DFT results

When a surface Ru atom (bonded to H and 9 Ru, and to C of the adsorbate; level with the adsorbate-free surface's top heavy atom) beside reacted thiophene (rearranged) on bare Ru(0001) (coverage 0.99 per nm²) is calculated with r2SCAN ΔSCF on r2SCAN+rVV10 geometries (remark: its lab check passed, but had no case like this; other products may be lower), the Ru 3d5/2 core-electron binding energy (CEBE) from EF on a scale anchored to one measured line is 279.81 eV, the Ru 3d5/2 CLS relative to the substrate component is -0.18 eV, the initial-state Ru 3d5/2 chemical shift referenced to the substrate signal is -0.15 eV and the Ru 3d5/2 core-level shift from the substrate line (final-state part only) is -0.03 eV.

When a surface Ru atom (bonded to 6 Al and 4 Ru, and to Si of the adsorbate; 0.1 Å above the adsorbate-free surface's top heavy atom; one of 2 alike) beside intact adsorbed SiF2 on bare RuAl(110) (coverage 1.00 per nm²) is calculated with RPBE ΔSCF on r2SCAN+rVV10 geometries (remark: its lab check passed, but had no case like this; its calibration, in a metal, may not carry over), the Ru 3d5/2 core-electron binding energy (CEBE) from EF on a scale anchored to one measured line is 278.76 eV.